Simulation summary

Crystal	Space group	Functional	Density [g/cm³]	Energy above competing phases [meV/atom]	Cohesive energy [eV/atom]
tetragonal ThAl4C4	I4/m	DFT-r2SCAN	5.72	-28	5.97